At the PBE0-D3(BJ)//ωB97X-D3(BJ) level, the product-side complex on the gas-phase ligand-exchange pathway from TiBr₄ + Zn(C₂H₅)₂ to Ti(C₂H₅)Br₃ + Zn(C₂H₅)Br (spin multiplicity 1) (remark: not checked against measurements) shows an enthalpy at 298 K with respect to the infinitely separated reactants of -75.6 kJ mol⁻¹. According to PW6B95-D3(BJ)//ωB97X-D3(BJ), an intermediate minimum on the potential energy surface for the gas-phase ligand exchange RuCl₂(CO)₃ + AlH₃ → RuHCl(CO)₃ + AlH₂Cl (singlet state, old and new bonds both present) (remark: not checked against measurements) has an enthalpy at 298 K with respect to the infinitely separated reactants of -242.8 kJ mol⁻¹. At the r2SCAN-D4//ωB97X-D3(BJ) (ωB97X-V for some structures) level, an intermediate minimum on the potential energy surface for the gas-phase ligand exchange MoOF₄ + Al(CH₃)₃ → MoO(CH₃)F₃ + Al(CH₃)₂F (singlet state, old and new bonds both present) (remark: not checked against measurements) shows an enthalpy at 298 K with respect to the infinitely separated reactants of -72.3 kJ mol⁻¹. According to PBE0-D3(BJ)//ωB97X-D3(BJ), the pre-reactive complex in the gas-phase reaction of Si(CH₃)₃(OCH₃) with HOSiH₂OSiH₂OH to give Si(CH₃)₃(OSiH₂OSiH₂OH) and CH₃OH (singlet; second reactant: a molecular model of a pair of neighbouring silanols; surface modeled: silica) (remark: not checked against measurements) has an enthalpy at 298 K with respect to the infinitely separated reactants of -50.5 kJ mol⁻¹. According to ωB97M-V//ωB97X-D3(BJ), the reactant complex of the gas-phase reaction WCl5 + cyclo[OSiH2OSiH2] → W(OSiH2OSiH2Cl)Cl4 (doublet; second reactant: a molecular model of a siloxane ring of two Si; surface modeled: silica) (remark: not checked against measurements; strong spin-orbit coupling is left out) has an enthalpy at 298 K with respect to the infinitely separated reactants of -99.1 kJ mol⁻¹. According to r2SCAN-D4//ωB97X-D3(BJ), the reactant complex of the gas-phase oxidative addition Ir(MeCp) + H2O → IrH(MeCp)(OH) (triplet multiplicity) (remark: not checked against measurements; strong spin-orbit coupling is left out) has an enthalpy at 298 K with respect to the infinitely separated reactants of -90.1 kJ mol⁻¹. At the ωB97M-V//ωB97X-D3(BJ) level, the reactant complex of the gas-phase protolysis MoCl4 + (CH3)3CNH2 → Mo((CH3)3CNH)Cl3 + HCl (triplet) (remark: not checked against measurements) shows an enthalpy at 298 K with respect to the infinitely separated reactants of -110.8 kJ mol⁻¹. According to PW6B95-D3(BJ)//ωB97X-D3(BJ), the pre-reactive complex for gas-phase ligand exchange between NbI₅ and SiH₃N(CH₃)₂ to give Nb(N(CH₃)₂)I4 and SiH₃I (spin multiplicity 1) (remark: not checked against measurements) has an enthalpy at 298 K with respect to the infinitely separated reactants of -52.6 kJ mol⁻¹. According to r2SCAN-D4//ωB97X-D3(BJ), the reactant complex of the gas-phase ligand exchange Si(CH3)3(N(CH3)2) + AlH3 → SiH(CH3)2(N(CH3)2) + AlH2(CH3) (spin multiplicity 1) (remark: not checked against measurements) has an enthalpy at 298 K with respect to the infinitely separated reactants of -128.0 kJ mol⁻¹. According to PW6B95-D3(BJ)//ωB97X-D3(BJ), the reactant complex of the gas-phase ligand exchange NiCp2 + AlCl3 → NiCpCl + AlCpCl2 (triplet multiplicity) (remark: not checked against measurements) has an enthalpy at 298 K with respect to the infinitely separated reactants of -40.0 kJ mol⁻¹. According to ωB97M-V//ωB97X-D3(BJ), the product complex of the gas-phase oxygen transfer Ir(EtCp) + N2O → IrO(EtCp) + N2 (triplet multiplicity) (remark: not checked against measurements; strong spin-orbit coupling is left out) has an enthalpy at 298 K with respect to the infinitely separated reactants of -356.7 kJ mol⁻¹. According to ωB97M-V//ωB97X-D3(BJ), the reactant complex of the gas-phase reaction Zr(N(CH3)2)4 + SiH3OH → Zr(N(CH3)2)3(OSiH3) + HN(CH3)2 (singlet; second reactant: a molecular model of a lone silanol, in its smallest model; surface modeled: silica) (remark: not checked against measurements) has an enthalpy at 298 K with respect to the infinitely separated reactants of -69.6 kJ mol⁻¹. At the PBE0-D3(BJ)//ωB97X-D3(BJ) level, the reactant adduct of the vapor-phase abstraction step RuOF₄ + H → RuOF₃ + HF (spin doublet) (remark: not checked against measurements) shows an enthalpy at 298 K with respect to the infinitely separated reactants of 0.4 kJ mol⁻¹. At the PW6B95-D3(BJ)//ωB97X-D3(BJ) level, the reactant complex of the gas-phase ligand exchange Cu(acac)2 + SiH3N(CH3)2 → Cu(N(CH3)2)(acac) + SiH3OC(CH3)(CHC(CH3)(O)) (doublet; acac: acetylacetonate) (remark: not checked against measurements) shows an enthalpy at 298 K with respect to the infinitely separated reactants of -42.7 kJ mol⁻¹. According to r2SCAN-D4//ωB97X-D3(BJ), the reactant complex of the gas-phase ligand exchange Ir(Me-amd)(CO)2 + BH3 → IrH(CO)2 + BH2N(C(CH3)(NCH3))(CH3) (singlet; Me-amd: N,N'-dimethylacetamidinate) (remark: not checked against measurements) has an enthalpy at 298 K with respect to the infinitely separated reactants of -107.8 kJ mol⁻¹. According to r2SCAN-D4//ωB97X-D3(BJ), the reactant complex of the gas-phase ligand exchange SiH(CH3)3 + AlH3 → SiH2(CH3)2 + AlH2(CH3) (singlet) (remark: not checked against measurements) has an enthalpy at 298 K with respect to the infinitely separated reactants of -46.4 kJ mol⁻¹.